{"compound": "uncovered, distorted (100) face of TaN in its cubic phase", "method": "PBEsol ΔSCF on r2SCAN+rVV10 geometries", "remark": "its lab check passed, but had no case like this; the thin slab distorts; the surface is metastable, as it has a lower form", "bulk N 1s binding energy (interior line, referenced to the Fermi level, calibrated to one measured line) [eV]": 398.64}
{"compound": "bare Ru(0001)", "system": "N atom (bonded to 2 C and Ta; one of 2 alike) of intact adsorbed Ta(NMe2)5, coverage 0.99 per nm²", "method": "r2SCAN ΔSCF on r2SCAN+rVV10 geometries", "remark": "its lab check passed, but had no case like this; at best metastable, as a reacted form is lower; the hole is probably overscreened in this small cell; a charge-transfer final state, so the main line may lie higher", "BE(N 1s) relative to the Fermi edge with single-line experimental calibration [eV]": 397.78}
{"compound": "(0001) surface of β-Si3N4 with NH2 and NH coverages of 6.0 and 6.0 nm⁻²", "system": "surface N atom (bonded to 3 H and Si; donating an H bond to N, donating an H bond to O; level with the adsorbate-free surface's top heavy atom) beside reacted CF3COOH (split into C2F3O2 (with no bond to the surface) and H (on N)), θ = 0.67 nm⁻²", "method": "PBEsol ΔSCF on r2SCAN+rVV10 geometries", "remark": "its lab check passed, but had no case like this; other products may be lower", "E_B(N 1s) (adsorbate-free surface E_vac = 0, calibrated to one experimental line) [eV]": 404.16, "N 1s binding energy shift relative to the substrate peak [eV]": 3.61}
{"compound": "amorphous SiO2 with 4.1 OH groups/nm²", "system": "N atom (in C11H24HfN3; bonded to H, 2 C and Hf; donating an H bond to O) of reacted HfCp(NMe2)3 (turned into C11H24HfN3 (with H from the slab, on O)), θ = 0.69 nm⁻²", "method": "PBEsol ΔSCF on r2SCAN+rVV10 geometries", "remark": "its lab check passed, but had no case like this; one small patch, and a learned potential made the glass; the surface is metastable, as it has a lower form; other products may be lower", "E_B(N 1s) (adsorbate-free surface E_vac = 0, calibrated to one experimental line) [eV]": 405.07}
{"compound": "pristine am-InGaZnO4 surface", "system": "N atom (bonded to 2 C and Ta, and to Ga of the surface) of intact adsorbed Ta(NMe2)5, θ = 0.86 nm⁻²", "method": "PBEsol ΔSCF on r2SCAN+rVV10 geometries", "remark": "its lab check passed, but had no case like this; one small patch, and a learned potential made the glass; partly dissociated, with a bond stretched by over 18%; at best metastable, as a reacted form is lower; a bond of the surface opens", "E_B(N 1s) (adsorbate-free surface E_vac = 0, calibrated to one experimental line) [eV]": 404.29}
{"compound": "bare Si(100) slab with p(2×2) dimer buckling", "system": "N atom (in C9H24HfN3; bonded to 2 C and Hf; one of 2 alike) of the adsorbed product of the step Hf(NEtMe)4 → Hf(NEtMe)3* + NEtMe*, θ = 0.85 nm⁻²", "method": "HSE06 ΔSCF on r2SCAN+rVV10 geometries", "remark": "its lab check passed, but had no case like this; the product may have lower forms", "E_B(N 1s) (adsorbate-free surface E_vac = 0, calibrated to one experimental line) [eV]": 403.47}
{"compound": "amorphous Al2O3 with 7.2 OH groups/nm²", "system": "N atom (in NH2; bonded to 2 H, and to O of the surface; accepting an H bond from O) of reacted NH (turned into NH2 (with H from the slab, on O)), θ = 0.90 nm⁻²", "method": "PBEsol ΔSCF on r2SCAN+rVV10 geometries", "remark": "one small patch, and a learned potential made the glass; the surface is metastable, as it has a lower form; other products may be lower", "E_B(N 1s) (adsorbate-free surface E_vac = 0, calibrated to one experimental line) [eV]": 405.99}
{"compound": "Ir(111) (clean surface)", "system": "N atom (bonded to N, and to Ir of the surface) of intact adsorbed N2O, θ = 0.98 nm⁻²", "method": "r2SCAN ΔSCF on r2SCAN+rVV10 geometries", "remark": "at best metastable, as a reacted form is lower", "BE(N 1s) relative to the Fermi edge with single-line experimental calibration [eV]": 397.38}
{"compound": "AlN(10-10) fully covered with Al-NH2 and N-H groups (one NH2 per top Al, one H per top N)", "system": "surface N atom (bonded to 2 H and Al, and to Hf of the adsorbate; donating 2 H bonds to N; level with the adsorbate-free surface's top heavy atom) beside the adsorbed product of the step N-H* + N-Hf(NH2)3* → (N)2Hf(NH2)2* + NH3 (earlier: HfCl4 binds at N-H and loses Cl as HCl, then NH3 replaces the grafted group's Cl with NH2, releasing HCl (three times)), θ = 1.08 nm⁻²", "method": "PBEsol ΔSCF on r2SCAN+rVV10 geometries", "remark": "its lab check passed, but had no case like this; the product may have lower forms", "E_B(N 1s) (adsorbate-free surface E_vac = 0, calibrated to one experimental line) [eV]": 402.28, "N 1s binding energy shift relative to the substrate peak [eV]": 1.34}
{"compound": "bare TiN(100)", "system": "surface N atom (bonded to 5 Ti, and to Co of the adsorbate; 0.1 Å below the adsorbate-free surface's top heavy atom) beside intact adsorbed CoCp(CO)2, coverage 0.86 per nm²", "method": "r2SCAN ΔSCF on r2SCAN+rVV10 geometries", "remark": "its lab check passed, but had no case like this; partly dissociated, with a bond stretched by over 18%", "BE(N 1s) relative to the Fermi edge with single-line experimental calibration [eV]": 397.33, "N 1s binding energy shift relative to the substrate peak [eV]": 0.11, "initial-state contribution to the N 1s core-level shift relative to the substrate peak [eV]": 0.14, "relaxation contribution to the N 1s chemical shift with respect to the substrate peak [eV]": -0.03}
{"compound": "gaseous (cyclopentadienyl)tris(dimethylamido)zirconium (ZrCp(NMe2)3)", "system": "N atom (bonded to 2 C and Zr; one of 3 alike), isolated molecule", "method": "r2SCAN ΔSCF on r2SCAN+rVV10 geometries", "remark": "its lab check passed, but lacked some of these elements", "N 1s binding energy (referenced to the vacuum level, calibrated to one measured line) [eV]": 402.87, "N 1s CLS relative to N coordinated to 3 H in an isolated NH3 molecule [eV]": -2.65, "N 1s BE shift, initial-state part (reference: N bonded to 3 H in gas-phase NH3) [eV]": -0.28, "electronic relaxation part of the nitrogen 1s XPS shift, referenced to N attached to 3 H in NH3 vapour [eV]": -2.37}
{"compound": "hydroxylated monoclinic HfO2(-111), with 2.3 terminal OH and 2.3 bridging OH per nm²", "system": "N atom (bonded to 2 C and Si; accepting an H bond from O) of intact adsorbed SiMe2(NMe2)2, coverage 0.76 per nm²", "method": "r2SCAN ΔSCF on r2SCAN+rVV10 geometries", "remark": "its lab check passed, but had no case like this", "E_B(N 1s) (adsorbate-free surface E_vac = 0, calibrated to one experimental line) [eV]": 403.81}
{"compound": "Cu(111) (clean surface)", "system": "N atom (bonded to H, and to 3 Cu of the surface) of intact adsorbed NH, θ = 1.14 nm⁻²", "method": "PBEsol ΔSCF on r2SCAN+rVV10 geometries", "BE(N 1s) relative to the Fermi edge with single-line experimental calibration [eV]": 396.64}
{"compound": "GaN(10-10) (clean surface)", "system": "surface N atom (bonded to 3 Ga, and to Si of the adsorbate; 0.2 Å above the adsorbate-free surface's top heavy atom) beside reacted SiMe3(NMe2) (split into C4H12NSi (on Ga and N) and CH3 (on Ga)), θ = 1.01 nm⁻²", "method": "HSE06 ΔSCF on r2SCAN+rVV10 geometries", "remark": "its lab check passed, but had no case like this; other products may be lower", "E_B(N 1s) (adsorbate-free surface E_vac = 0, calibrated to one experimental line) [eV]": 402.38, "N 1s binding energy shift relative to the substrate peak [eV]": 0.60}
{"compound": "bare Mo(110)", "system": "N atom (in C2H6N; bonded to 2 C, and to 2 Mo of the surface; one of 2 alike) of reacted Sn(NMe2)4 (split into C4H12N2Sn (on Mo) and 2 × C2H6N (on Mo)), coverage 0.89 per nm²", "method": "PBEsol ΔSCF on r2SCAN+rVV10 geometries", "remark": "its lab check passed, but had no case like this; other products may be lower", "BE(N 1s) relative to the Fermi edge with single-line experimental calibration [eV]": 398.61}
{"compound": "TiN(001)/a-HfO2/TiN(001) (+5.2 O/nm²)", "system": "N atom (bonded to 5 Ti at 2.06 to 2.13 Å; 2.2 Å into the electrode from the electrode's outer plane) in a stack", "method": "LAK ΔSCF on r2SCAN geometries", "remark": "atoms' shifts narrowly missed their lab check; one small model of the interface; the stack has a lower, rebuilt form", "N 1s XPS peak position in binding energy (E_F = 0, calibrated to one measured peak) [eV]": 396.65, "XPS binding-energy shift of N 1s referenced to the average line in the electrode's interior [eV]": -0.59}